DFT results

single gas-phase pair of neutral Al and K atoms, lowest electronic state found, classical scattering by the repulsive part of the potential, K striking Al at rest, by laboratory energy
functional: scalar-relativistic r²SCAN
remark: not checked against measurements
cross-section for nuclear stopping at an energy of 245 eV: 398 eV Å²
cross-section for nuclear stopping at an energy of 735 eV: 611 eV Å²
cross-section for nuclear stopping at an energy of 2449 eV: 886 eV Å²
cross-section for nuclear stopping at an energy of 7347 eV: 1120 eV Å²

single gas-phase pair of neutral As and Zr atoms, lowest electronic state found, classical scattering by the repulsive part of the potential, As striking Zr at rest, by laboratory energy
functional: scalar-relativistic r²SCAN
remark: not checked against measurements
cross-section for nuclear stopping at an energy of 182 eV: 407 eV Å²
cross-section for nuclear stopping at an energy of 546 eV: 751 eV Å²
cross-section for nuclear stopping at an energy of 1821 eV: 1330 eV Å²
cross-section for nuclear stopping at an energy of 5464 eV: 2130 eV Å²

an isolated pair of neutral N and Ne atoms, lowest electronic state found, classical scattering by the repulsive part of the potential, Ne striking N at rest, by laboratory energy
functional: scalar-relativistic r²SCAN
remark: not checked against measurements
cross-section for nuclear stopping at an energy of 244 eV: 169 eV Å²
cross-section for nuclear stopping at an energy of 732 eV: 271 eV Å²
cross-section for nuclear stopping at an energy of 2441 eV: 381 eV Å²
cross-section for nuclear stopping at an energy of 7322 eV: 394 eV Å²

single gas-phase pair of neutral S and Br atoms, lowest electronic state found, classical scattering by the repulsive part of the potential, S striking Br at rest, by laboratory energy
functional: scalar-relativistic r²SCAN
remark: not checked against measurements
cross-section for nuclear stopping at an energy of 140 eV: 218 eV Å²
cross-section for nuclear stopping at an energy of 420 eV: 382 eV Å²
cross-section for nuclear stopping at an energy of 1401 eV: 618 eV Å²
cross-section for nuclear stopping at an energy of 4204 eV: 879 eV Å²

an isolated pair of neutral Cu and Kr atoms, lowest electronic state found, classical scattering by the repulsive part of the potential, Kr striking Cu at rest, by laboratory energy
functional: scalar-relativistic r²SCAN
remark: not checked against measurements
cross-section for nuclear stopping at an energy of 232 eV: 429 eV Å²
cross-section for nuclear stopping at an energy of 696 eV: 810 eV Å²
cross-section for nuclear stopping at an energy of 2319 eV: 1530 eV Å²
cross-section for nuclear stopping at an energy of 6956 eV: 2360 eV Å²

single gas-phase pair of neutral Si and K atoms, lowest electronic state found, classical scattering by the repulsive part of the potential, K striking Si at rest, by laboratory energy
functional: scalar-relativistic r²SCAN
remark: not checked against measurements
cross-section for nuclear stopping at an energy of 239 eV: 395 eV Å²
cross-section for nuclear stopping at an energy of 718 eV: 637 eV Å²
cross-section for nuclear stopping at an energy of 2392 eV: 909 eV Å²
cross-section for nuclear stopping at an energy of 7176 eV: 1170 eV Å²

single gas-phase pair of neutral Be and Nb atoms, lowest electronic state found, classical scattering by the repulsive part of the potential, Be striking Nb at rest, by laboratory energy
functional: scalar-relativistic r²SCAN
remark: not checked against measurements
cross-section for nuclear stopping at an energy of 110 eV: 39.4 eV Å²
cross-section for nuclear stopping at an energy of 329 eV: 63.8 eV Å²
cross-section for nuclear stopping at an energy of 1097 eV: 93.6 eV Å²
cross-section for nuclear stopping at an energy of 3291 eV: 113 eV Å²

single gas-phase pair of neutral Se and Rb atoms, lowest electronic state found, classical scattering by the repulsive part of the potential, Se striking Rb at rest, by laboratory energy
functional: scalar-relativistic r²SCAN
remark: not checked against measurements
cross-section for nuclear stopping at an energy of 192 eV: 449 eV Å²
cross-section for nuclear stopping at an energy of 577 eV: 807 eV Å²
cross-section for nuclear stopping at an energy of 1924 eV: 1410 eV Å²
cross-section for nuclear stopping at an energy of 5772 eV: 2230 eV Å²

single gas-phase pair of neutral Ne and Cs atoms, lowest electronic state found, classical scattering by the repulsive part of the potential, Ne striking Cs at rest, by laboratory energy
functional: scalar-relativistic r²SCAN
remark: not checked against measurements
cross-section for nuclear stopping at an energy of 115 eV: 95.3 eV Å²
cross-section for nuclear stopping at an energy of 346 eV: 171 eV Å²
cross-section for nuclear stopping at an energy of 1152 eV: 283 eV Å²

single gas-phase pair of neutral Zn and Xe atoms, lowest electronic state found, classical scattering by the repulsive part of the potential, Zn striking Xe at rest, by laboratory energy
functional: scalar-relativistic r²SCAN
remark: not checked against measurements
cross-section for nuclear stopping at an energy of 150 eV: 309 eV Å²
cross-section for nuclear stopping at an energy of 449 eV: 580 eV Å²
cross-section for nuclear stopping at an energy of 1498 eV: 1080 eV Å²
cross-section for nuclear stopping at an energy of 4494 eV: 1710 eV Å²

single gas-phase pair of neutral Tc and Sn atoms, lowest electronic state found, classical scattering by the repulsive part of the potential, Sn striking Tc at rest, by laboratory energy
functional: scalar-relativistic r²SCAN
remark: not checked against measurements
cross-section for nuclear stopping at an energy of 221 eV: 582 eV Å²
cross-section for nuclear stopping at an energy of 664 eV: 1110 eV Å²
cross-section for nuclear stopping at an energy of 2212 eV: 2060 eV Å²
cross-section for nuclear stopping at an energy of 6637 eV: 3380 eV Å²

single gas-phase pair of neutral Y and Bi atoms, lowest electronic state found, classical scattering by the repulsive part of the potential, Y striking Bi at rest, by laboratory energy
functional: scalar-relativistic r²SCAN
remark: not checked against measurements
cross-section for nuclear stopping at an energy of 143 eV: 356 eV Å²
cross-section for nuclear stopping at an energy of 428 eV: 667 eV Å²
cross-section for nuclear stopping at an energy of 1425 eV: 1250 eV Å²
cross-section for nuclear stopping at an energy of 4276 eV: 2050 eV Å²

single gas-phase pair of neutral Al and As atoms, lowest electronic state found, classical scattering by the repulsive part of the potential, As striking Al at rest, by laboratory energy
functional: scalar-relativistic r²SCAN
remark: not checked against measurements
cross-section for nuclear stopping at an energy of 378 eV: 464 eV Å²
cross-section for nuclear stopping at an energy of 1133 eV: 807 eV Å²
cross-section for nuclear stopping at an energy of 3777 eV: 1360 eV Å²
cross-section for nuclear stopping at an energy of 11330 eV: 1880 eV Å²

single gas-phase pair of neutral Y and Ba atoms, lowest electronic state found, classical scattering by the repulsive part of the potential, Ba striking Y at rest, by laboratory energy
functional: scalar-relativistic r²SCAN
remark: not checked against measurements
cross-section for nuclear stopping at an energy of 254 eV: 719 eV Å²
cross-section for nuclear stopping at an energy of 763 eV: 1320 eV Å²
cross-section for nuclear stopping at an energy of 2545 eV: 2340 eV Å²
cross-section for nuclear stopping at an energy of 7634 eV: 3730 eV Å²

an isolated pair of neutral Sr and Pd atoms, lowest electronic state found, classical scattering by the repulsive part of the potential, Sr striking Pd at rest, by laboratory energy
functional: scalar-relativistic r²SCAN
remark: not checked against measurements
cross-section for nuclear stopping at an energy of 182 eV: 417 eV Å²
cross-section for nuclear stopping at an energy of 547 eV: 821 eV Å²
cross-section for nuclear stopping at an energy of 1823 eV: 1580 eV Å²
cross-section for nuclear stopping at an energy of 5470 eV: 2470 eV Å²

single gas-phase pair of neutral Ne and Mn atoms, lowest electronic state found, classical scattering by the repulsive part of the potential, Ne striking Mn at rest, by laboratory energy
functional: scalar-relativistic r²SCAN
remark: not checked against measurements
cross-section for nuclear stopping at an energy of 137 eV: 139 eV Å²
cross-section for nuclear stopping at an energy of 410 eV: 222 eV Å²
cross-section for nuclear stopping at an energy of 1367 eV: 353 eV Å²
cross-section for nuclear stopping at an energy of 4102 eV: 477 eV Å²